Simulation summary

[r²SCAN] Mo2ScTlO8 (P-3m1, no. 164), (10-10)-oriented surface, terminated by O (out of MoO2), with MoO (out of MoO2) and 2 O beneath, from the bulk band edges: E_vac − E_CBM = 5.34 eV
[r²SCAN+U] SrMnS2O8 (R-3, no. 148), (10-14)-oriented surface, O-terminated, with O and O beneath, from the bulk band edges: E_vac − E_CBM = 1.75 eV
[r²SCAN with HSE06 band edges] ordered In0.5Al0.5N (Pmc2_1, no. 26), In-on-Al antisite (In_Al), in equilibrium with the host's decomposition products: E_form at the VBM (q = 0) = 0.28 eV
[RPA+ on HSE06's orbitals] LiBr, neutral vacancy on the Br sublattice (V_Br), rock-salt, neutral charge state, unpaired electrons: 1 (remark: this method missed its lab check): energy of formation taking half the total energy of an isolated Br2 molecule as the reference = 4.74 eV
[r²SCAN] Ti3MgN4 (Cmmm, no. 65), neutral vacancy on the Ti sublattice (V_Ti), 4f site (0.25, 0.25, 0.5), under Ti-rich conditions: E_f = 4.03 eV
[r²SCAN+rVV10 with HSE06 band edges] Pt2SnS6 (C2/m), Sm on Pt's site (remark: further charges may be stable): unpaired electron count excluding 4f shells at charge 0 = 1, unpaired electron count excluding 4f shells at charge -1 = 0.00
[RPA+ on HSE06's orbitals] GaAs, Al_i migration, 1+ charge state: 3D migration barrier = 1.43 eV
[r²SCAN] ordered Cd0.2Zn0.8S (P3m1, no. 156), (10-10)-oriented surface, Zn5S5-terminated, with Cd2Zn3S5 beneath, from the bulk band edges: E_vac − E_CBM = 4.15 eV
[r²SCAN+rVV10 with HSE06 band edges] Hg2GeSiAs4 (I-4, no. 82), substitutional O on the As site (O_As): transition level ε(0/+) measured from the VBM = 0.09 eV, transition level ε(0/+) measured down from the CBM = 0.00 eV
[HSE06] Cs3IO5 (Cmcm), S on O's site, site 8g at 0.19 0.75 0.25: transition level ε(0/+) measured from the VBM = 1.69 eV, transition level ε(0/+) measured down from the CBM = 2.29 eV
[r²SCAN] Ba2Mg17 (R-3m), (11-20) surface, ending in Ba2Mg5 over 2 Mg: WF = 3.06 eV
[r²SCAN] FeTe2 (Pa-3), (110) surface, ending in half a plane of Te over FeTe and Te: WF = 4.99 eV